Simulation summary

Within SOGGA, Ra2LaAsO6 [Fm-3m] is found to have a minimum optical phonon frequency ω_min at the Γ point (imaginary modes negative) of 87.19 1/cm, an orientationally averaged electronic relative permittivity εr,∞ of 4.702, an orientationally averaged refractive index in the long-wavelength limit of 2.168 and a refractive index difference ne − no of 0.000.